Compound & Symmetry & Functional & Result \\
\hline
RhSrO$_3$ & Imma, orthorhombic & r2SCAN+D3(BJ)-ATM & density of states N(E) averaged over approximately E$_F$ ± 0.2 eV 0.432 states/eV per atom; spin polarization around the Fermi energy -93.69 %; largest local magnetic moment (spin contribution) 0.552 μ_B \\
In$_5$N$_2$AsSb$_2$ & R3m, rhombohedral & r2SCAN & density of states N(E) averaged over approximately E$_F$ ± 0.2 eV 0.160 states/eV per atom \\